At the SevenNet-0 (machine-learned potential) level, a (100)-oriented Fe3Al surface (space group #139) (6.0 Å thick) shows a surface energy per unit area of 2.01 J m-2. At the HSE06 level, a (11-20)-oriented ordered CrTa0.5Nb0.5C2 surface (space group #166) (4.6 Å thick) (remark: doubtful: it includes the strain energy of another functional's geometry) shows a surface energy per unit area of 3.87 J m-2. According to PBEsol, a (001)-oriented oP10-CrB4 surface (4.2 Å thick) has a surface energy per unit area of 3.60 J m-2. According to HSE06, a (100)-oriented SrNiGe2 surface (space group #65) (8.3 Å thick) (remark: doubtful: it includes the strain energy of another functional's geometry) has a surface energy per unit area of 0.88 J m-2. According to r2SCAN, a (010)-oriented Na3Sr2CaSb2Bi surface (space group #38) (13.9 Å thick) (remark: doubtful: it includes the strain energy of another functional's geometry) has a surface energy per unit area of 0.67 J m-2. At the BEEF-vdW level, a (100)-oriented Sb5Se5S2 surface (space group #12) (6.6 Å thick) (remark: doubtful: it includes the strain energy of another functional's geometry) shows a surface energy per unit area of 0.29 J m-2. According to vdW-DF2, the (110) surface of La2ZnIn (space group P4/mmm) (5.3 Å film) (remark: doubtful: it includes the strain energy of another functional's geometry) has a surface energy per unit area of 0.66 J m-2. At the HISS level, a (10-10)-oriented Ti3TaNb2Ru6 surface (space group #164) (7.6 Å thick) (remark: doubtful: it includes the strain energy of another functional's geometry) shows a surface energy per unit area of 2.86 J m-2. At the LDA level, a (001)-oriented HfPtGe surface (space group #62) (15.3 Å thick) (remark: doubtful: it includes the strain energy of another functional's geometry) shows a surface energy per unit area of 2.46 J m-2. According to SevenNet-0 (machine-learned potential), a (110)-oriented CoCuAl2 surface (space group #225) (6.1 Å thick) has a surface energy per unit area of 1.18 J m-2. According to EAM (force field), a (110)-oriented Au4Ag surface (space group #12) (3.4 Å thick) (remark: doubtful) has a surface energy per unit area of 1.34 J m-2. At the vdW-DF3-opt2 level, the (10-10) surface of Ti3Cu4Si2 (space group P-62m) (15.7 Å film) (remark: doubtful: it includes the strain energy of another functional's geometry) shows a surface energy per unit area of 2.45 J m-2. According to HSE06, the (100) surface of HfTaAu (space group P4/nmm) (10.3 Å film) (remark: doubtful: it includes the strain energy of another functional's geometry) has a surface energy per unit area of 2.27 J m-2. At the HISS+SOC level, a (11-20)-oriented Ga3B2NP4 surface (space group #160) (6.9 Å thick) (remark: doubtful: it includes the strain energy of another functional's geometry) shows a surface energy per unit area of 0.81 J m-2. According to PET-OMAD-S (machine-learned potential), a (101)-oriented Sc2HfIr3 surface (space group #123) (11.9 Å thick) has a surface energy per unit area of 2.27 J m-2. According to AM05, a (11-20)-oriented Ag3Al surface (space group #187) (4.3 Å thick) (remark: doubtful: it includes the strain energy of another functional's geometry) has a surface energy per unit area of 1.37 J m-2.